Calculated properties

## rhombohedral Sc2SbTe in R3m, #160, neutral Vac_Sc (site 1 of 2), 28-atom cell, μ_i = μ_i(pure element)
DFT (LDA) results
remark: doubtful: it includes the strain energy of another functional's geometry
energy of formation: 2.02 eV

## rhombohedral MgSc4ZnO8 in R3m, #160
DFT-HSE06 results
calculated largest spacing between adjacent energy levels near the Fermi level: 5.777 eV
calculated E_LUMO − E_HOMO: 5.777 eV

## monoclinic AgAuAsPO4 in Pm, #6
optB88-vdW results
remark: doubtful: it includes the strain energy of another functional's geometry
mixing energy relative to AgAuP2O4 and AgAuAs2O4 in the Pm structure: 20.37 meV per atom

## CoCrO4 in Cmcm, (110) surface, 13.4 Å film
DFT-HSE06 results
ionization potential: 6.35 eV

## monoclinic In2Ga3As3Sb2 in Cm, #8, neutral In_Ga (next to 3 As and 1 Sb), 30-atom cell, μ_i = μ_i(pure element)
DFT-r2SCAN results
energy of formation: 0.04 eV

## A15 Mo3Ir, Pb_Ir, 6.25% Pb doping
DFT-r2SCAN results
N(E) within ~0.4 eV of E_F: 1.046 states/eV per atom

## cubic HgCr2Se4 in Fd-3m, #227, neutral Se_Hg, supercell of 28 atoms
DFT-PBEsol results
N(E) within ~0.4 eV of E_F: 0.246 states/eV per atom
electron spin polarization in an energy window around E_F: 59.67 %
total spin moment m_s of the cell: 23.95 μB
maximum spin magnetic moment on a single atom: 2.909 μB

## orthorhombic Sc5In3N8 in Fmm2, #42, neutral In_Sc (site 2 of 4), supercell of 48 atoms
DFT-r2SCAN results
calculated largest spacing between adjacent energy levels near the Fermi level: 1.887 eV
calculated E_LUMO − E_HOMO: 1.887 eV

## CoPt2Ni in R-3m, (11-20) surface, 4.0 Å film
DFT-PBEsol results
surface energy σ: 2.45 J m-2

## trigonal Hf3IrAu2Al3 in P31m, #157, neutral Vac_Au, 27-atom cell, μ_i = μ_i(pure element)
vdW-DF3-opt2 results
remark: doubtful: it includes the strain energy of another functional's geometry
energy of formation: 3.22 eV

## Y5TiN6 in C2/m
DFT-r2SCAN results
a-axis lattice constant: 5.857 angstrom
b-axis lattice constant: 10.14 angstrom
length of lattice vector c: 5.848 angstrom
crystal density: 5.850 g/cm3
mean nearest-neighbor separation: 2.309 angstrom
conventional-cell β: 109.5 deg

## monoclinic TaMoN in Cm, #8
DFT-PBEsol results
a-axis lattice constant: 5.098 angstrom
b-axis lattice constant: 2.935 angstrom
length of lattice vector c: 5.281 angstrom

## orthorhombic InBPAs in Pmm2, #25, neutral Vac_B, 32-atom cell, μ_i = μ_i(pure element)
DFT-HSE06 results
remark: doubtful: it includes the strain energy of another functional's geometry
energy of formation: 0.51 eV

## tetragonal MgCu2GeO4 in I-4, #82
DFT-r2SCAN results
calculated energy gap: 0.00 eV

## orthorhombic HgNO3I in Pnma, #62, free-standing 2D crystal, 2 layers thick
HSEsol results
calculated lowest direct bandgap: 3.742 eV

## Ti2VSi2Ge in Cmmm, (010) surface, 12.8 Å film
DFT-r2SCAN results
mean nearest-neighbor separation: 2.558 angstrom
height difference between the highest and lowest nuclei in the film: 11.19 angstrom
minimum interatomic distance: 2.501 angstrom